DFT results

compound  space group  case  theory  remark  result  experimental value
tetragonal LiGaSe₂  P-4m2, no. 115  -  DFT (PBEsol)  doubtful  direction-averaged optical dielectric constant 6.168; mean long-wavelength refractive index 2.483  -
Al8PAs3Sb4  C2  -  DFT (PBEsol)  doubtful  direction-averaged optical dielectric constant 10.93; mean long-wavelength refractive index 3.305  -
orthorhombic Bi₂S₂Te  Immm, no. 71  -  DFT (PBEsol)  doubtful  direction-averaged optical dielectric constant 19.30; mean long-wavelength refractive index 4.393  -
tetragonal LiGa₃As₂Se₂  P-4m2, no. 115  -  DFT (PBEsol)  doubtful  direction-averaged optical dielectric constant 9.288; mean long-wavelength refractive index 3.048  -
orthorhombic Ag₂Ge₄O₉  Pca2₁, no. 29  -  DFT (PBEsol)  doubtful  direction-averaged optical dielectric constant 4.607; mean long-wavelength refractive index 2.146  -
monoclinic Zn₂HgP₆F₆  C2/m, no. 12  -  DFT (r2SCAN)  doubtful  direction-averaged optical dielectric constant 6.672; mean long-wavelength refractive index 2.583  -
monoclinic MgCdZn₂O₄  Pm, no. 6  +2% (010) biaxial strain  DFT (PBEsol)  doubtful: the k-mesh, or the interpolation on it, may be too coarse  direction-averaged optical dielectric constant 5.349  -
tetragonal Cs₄KCuO₂Se  P4/mmm, no. 123  -  DFT (PBEsol)  doubtful  direction-averaged optical dielectric constant 3.661; mean long-wavelength refractive index 1.913  -
MgCdSeTe  R3m  +1% biaxial strain in the (10-10) plane  DFT (PBEsol)  doubtful  direction-averaged optical dielectric constant 6.713; mean long-wavelength refractive index 2.591  -
AlB3N2As2  Pmm2  -  EV93  doubtful  direction-averaged optical dielectric constant 14.21; mean long-wavelength refractive index 3.770  -
tetragonal Rb₃NaS₂  P-4m2, no. 115  -  DFT (PBEsol)  -  direction-averaged optical dielectric constant 3.399; mean long-wavelength refractive index 1.844; softest optical mode frequency at q = 0 (negative if unstable) 44.35 1/cm  -
rhombohedral CuCPS  R3m, no. 160  -  DFT (PBEsol)  -  direction-averaged optical dielectric constant 7.675; mean long-wavelength refractive index 2.770  -
InAl2As3  Imm2  -  DFT (PBEsol)  doubtful  direction-averaged optical dielectric constant 10.94; mean long-wavelength refractive index 3.308  -
cubic Na₃SbSe₄  -  under 3 GPa pressure  DFT (PBEsol)  doubtful  direction-averaged optical dielectric constant 7.630; mean long-wavelength refractive index 2.762  -
trigonal Ba₂BO₃Br  P321, no. 150  -  DFT (PBEsol)  -  direction-averaged optical dielectric constant 3.029; mean long-wavelength refractive index 1.740; birefringence (n_e − n_o) -0.026  -
monoclinic Cs₄Pd₂Te₃Se  C2/m, no. 12  Cm ordering, 0% unlike pairs  DFT (PBEsol)  -  direction-averaged optical dielectric constant 7.490; mean long-wavelength refractive index 2.737  -
RbRhS2  R-3m  -  DFT (PBEsol)  doubtful  direction-averaged optical dielectric constant 10.48; mean long-wavelength refractive index 3.237  -
Ca2NiPtO6  P-3m1  -  DFT (PBEsol)  doubtful  direction-averaged optical dielectric constant 6.382; mean long-wavelength refractive index 2.526  -
tetragonal Ca₃BiClBr₂  P4/mmm, no. 123  -  HLE16  -  direction-averaged optical dielectric constant 4.438; mean long-wavelength refractive index 2.107; birefringence (n_e − n_o) 0.035  -
cubic SrTiO₃  Pm-3m, no. 221  +2.4% (111) biaxial strain  PBEsol+U  -  direction-averaged optical dielectric constant 5.867; mean long-wavelength refractive index 2.422  unstrained SrTiO3 (cubic, Pm-3m): refractive index = 2.38 (at 656.3 nm); unstrained SrTiO3 (perovskite, Pm-3m): electronic permittivity = 5.2
cubic BeMg₃S₄  P-43m, no. 215  -  AK13  -  direction-averaged optical dielectric constant 3.516; mean long-wavelength refractive index 1.875; birefringence (n_e − n_o) 0.000  -
4H-GeC  -  under uniaxial strain of -1.5% in the [0001] direction  DFT (LDA)  -  direction-averaged optical dielectric constant 7.930; mean long-wavelength refractive index 2.816; birefringence (n_e − n_o) 0.000  -
rhombohedral Ba₂BiI  R-3m, no. 166  -  DFT (PBEsol)  doubtful  direction-averaged optical dielectric constant 7.954; mean long-wavelength refractive index 2.820  -
rutile-type ZrO2  P42/mnm  -  DFT (LDA)  -  direction-averaged optical dielectric constant 5.142; mean long-wavelength refractive index 2.268; birefringence (n_e − n_o) 0.141  ZrO2 (baddeleyite, P21/c): size of the birefringence = 0.07 (greatest minus least index); ZrO2 (phase not stated): electronic permittivity = 4.84, refractive index = 2.2 (average index)